DFT results

crystal; space group; theory; average nearest-neighbor distance at the 2-coordinate F site [Å]
SrPb2O2F2; C2/m; r2SCAN+rVV10; 2.406